Computed values

formula; case; method; remark; result
Si0.5Ge0.5(100)-p(2×2) (clean, asymmetric-dimer model); "Cl atom (bonded to Zr, and to Si of the surface; one of 2 alike) of intact adsorbed ZrCl4, adsorbate coverage of 0.82 per nm²"; HSE06 ΔSCF on r2SCAN+rVV10 geometries; "its lab check passed, but had no case like this; one random arrangement of the alloy"; core-level Cl 2p3/2 binding energy (from the vacuum level of the adsorbate-free surface, calibrated to one measured line) 204.60 eV
clean (100) surface of copper; Cl atom (bonded to 4 Cu of the surface) of the adsorbed product of the step WCl5 → WCl4* + Cl*, adsorbate coverage of 0.99 per nm²; RPBE ΔSCF on r2SCAN+rVV10 geometries; "its lab check passed, but had no case like this; may be in another magnetic state; the product may have lower forms"; core-level Cl 2p3/2 binding energy (from the Fermi level, calibrated to one measured line) 198.54 eV
bare Ge(100) in the p(2×2) buckled-dimer reconstruction; "Cl atom (in Cl5Si2; bonded to Si; Cl-Si 2.07 Å; one of 4 alike) of reacted Si2Cl6 (split into Cl5Si2 (on Ge) and Cl (on Ge)), adsorbate coverage of 0.78 per nm²"; r2SCAN ΔSCF on r2SCAN+rVV10 geometries; "its lab check passed, but had no case like this; other products may be lower"; core-level Cl 2p3/2 binding energy (from the vacuum level of the adsorbate-free surface, calibrated to one measured line) 204.51 eV
bare Ta(110); "Cl atom (bonded to 3 Ta of the surface; one of 2 alike) of reacted SiH2Cl2 (split into SiH (on Ta), H (on Ta) and 2 × Cl (on Ta)), coverage 0.81 per nm²"; RPBE ΔSCF on r2SCAN+rVV10 geometries; "its lab check passed, but had no case like this; other products may be lower"; core-level Cl 2p3/2 binding energy (from the Fermi level, calibrated to one measured line) 199.52 eV